Computed values

C (No. 227) (relaxed shear on the (111) plane in the [11-2] direction at a fixed hydrostatic pressure of −2 GPa, stress and strain measured from equilibrium at that pressure) was studied in r²SCAN, where its interatomic distance of the C-C neighbours stretched most by the load at 32.4% strain in shear equals 1.722 angstrom.
Within CCSD(T)//PBE0-D3(BJ), the gas-phase reaction SbCl3(OMe2) → SbCl3 + Me2O (remark: not checked against measurements; a ligand is only loosely held) is found to have a bond dissociation enthalpy at 298 K of 36.9 kJ/mol.
the gas-phase dissociative ionization e⁻ + ZnCl(NEtMe) → ZnCl⁺ + NEtMe + 2 e⁻ was studied in B2GP-PLYP-D3(BJ)//ωB97X-D3(BJ) (remark: not checked against measurements), where its thermochemical onset at 0 K equals 11.83 eV.
Li_Hf in monoclinic HfO2 (total spin moment of 2 μB in the +1 charge state and 1 μB in the 0 charge state) was studied in r²SCAN (remark: the same atoms are lower as another defect; one charge would lose its carrier to a band), where its configuration coordinate displacement ΔQ for the +1/0 transition equals 2.40 amu^½ Å and its largest atomic displacement between the +1 and 0 charge states equals 0.28 angstrom.
HF + Si(OH)3(SiH3) → SiF(OH)3 + SiH4 (in water) (1 M undissociated species in pure water, implicit solvent only) was studied in PBE0-D3(BJ)/SMD//B3LYP-D4 (remark: checked against only a few measurements; the continuum hydrates HF too weakly), where its free-energy change ΔG from reactants to products at 25 °C equals -142.8 kJ/mol.
the surface dissociation step HN(CH3)2* + * → N(CH3)2* + H* on Hf/N-terminated HfN(100) was studied in RPBE//rev-vdW-DF2 (remark: the program warned about an electronic state), where its energy barrier for the surface reaction from the adsorbed initial state equals 1.03 eV and its transition-state energy referenced to the vapour-phase reactant equals 0.67 eV.
Within DD-r2SCAN, P on O's site in MgO (Fm-3m) (net spin 0 μB at charge +5 and 1 μB at charge +4) (remark: it has rearranged away from the named sites; one charge is never the lowest (negative U); an unsure charge correction; one vibration describes it poorly; such values missed their lab check) is found to have a HR factor, q = +5, starting at the q = +4 geometry of 53, a ħΩ (charge +5, +5/+4 configuration coordinate) of 65 meV, a HR factor, q = +4, starting at the q = +5 geometry of 65 and a ħΩ (charge +4, +5/+4 configuration coordinate) of 30 meV.
Within LAK + defect scattering theory, H_i in Al3Nb (No. 139) (Strukturbericht D0_22) (remark: not checked against measurements; only the initial slope, as a whole at.% may add far less; may not be converged with the cell's size) is found to have an average residual resistivity per at.% over crystal directions, dilute limit of 14.2 μΩ cm per at.%.